{"compound": "F on O's site in amorphous In-Ga-Zn oxide (In:Ga:Zn = 10:1:1)", "system": "at an O site originally bonded to In at 2.15 Å, In at 2.15 Å, In at 2.21 Å, In at 2.21 Å", "method": "HSE06", "remark": "a learned potential made the glass; not checked against measurements; one site in one model", "Fermi level, counted upwards from the conduction band minimum, at which the ion takes two electrons and parts into a neutral O vacancy and a distant ion (charge +1) [eV]": 0.79}
{"compound": "non-crystalline Ga-Zn oxide of metal composition Ga:Zn = 1:5", "system": "Zn atom (bonded to 4 O; 3.24 Å from the defect) at interstitial H (charge -1; as a hydroxyl; nearest metals Zn at 2.3 Å, Zn at 2.4 Å, Zn at 2.6 Å, Ga at 2.6 Å and Zn at 2.6 Å)", "method": "LAK on r2SCAN geometries", "remark": "such values missed their lab check; a learned potential made the glass; metals trap two of the electrons, and in HSE06 such forms are almost never as stable as charge +1; includes a lasting rearrangement of the glass", "quadrupole coupling C_Q of ⁶⁷Zn [MHz]": 15.5}
{"compound": "AlN (0001) face with adsorbed fluorine (F/top-layer Al atomic ratio = 0.75)", "system": "surface Al atom (bonded to F and 3 N; 1.7 Å below the adsorbate-free surface's top heavy atom) beside intact adsorbed HBr, coverage 1.00 per nm²", "method": "r2SCAN+rVV10", "remark": "the slab has an unscreened polarization field; at best metastable, as a reacted form is lower; a bond of the surface opens", "bond length Al-F [Å]": 1.65, "shortest bond length Al-N [Å]": 1.91, "longest bond length Al-N [Å]": 1.92}
{"compound": "surface reaction CH3OH_ads → CH3O_ads + H_ads on Ir(111) with 2.9 × 10¹⁴ cm⁻² of preadsorbed PF3", "system": "1.03 nm² cell", "method": "harmonic transition-state theory on rev-vdW-DF2", "remark": "this method missed its lab check on clean surfaces' barriers", "log10 of the forward rate constant in s⁻¹ (200 °C)": 5.6, "log10 of the forward rate constant in s⁻¹ (300 °C)": 6.7, "log10 of the forward rate constant in s⁻¹ (400 °C)": 7.6, "log10 of the backward rate constant in s⁻¹ (300 °C, per site at unit coverages)": 8.0}